{"compound": "HfTiTaMo", "space_group": "F-43m", "method": "r²SCAN", "remark": "the magnetic order is undecided", "net magnetization [μB per atom]": 0.2}
{"compound": "gadolinium oxide bromide (GdOBr)", "space_group": "P4/nmm", "method": "r2SCAN+rVV10", "ρ_calc [g/cm^3]": 6.89, "ΔE vs. competing phases [meV/atom]": -133, "crystal binding energy relative to isolated atoms [eV per atom]": 6.09}
{"compound": "Sr3Si4As", "space_group": "R-3m", "method": "r2SCAN+rVV10", "net magnetization [μB per atom]": 0.0}
{"compound": "chalcopyrite copper iron disulfide", "method": "r²SCAN", "ρ_calc [g/cm^3]": 4.23, "ΔE vs. competing phases [meV/atom]": -39, "crystal binding energy relative to isolated atoms [eV per atom]": 4.16, "measured": "density = 4.2 g/cm³ (tetragonal, 298 K)"}
{"compound": "CsMoOBr2F3", "space_group": "C2/m", "method": "rev-vdW-DF2", "volume [Å3/atom]": 25}
{"compound": "vanadium(V) sulfide (V2S5)", "space_group": "Fdd2", "system": "(100) facet", "method": "r²SCAN", "VBM depth below vacuum [eV]": 6.5}
{"compound": "SrLa3Mn4Sn4", "space_group": "Pm", "method": "r²SCAN", "net magnetization [μB per atom]": 0.0}
{"compound": "OsPtAl2", "space_group": "P4/mmm", "method": "r²SCAN", "G-modulus [GPa]": 131, "elastic modulus (E) [GPa]": 332}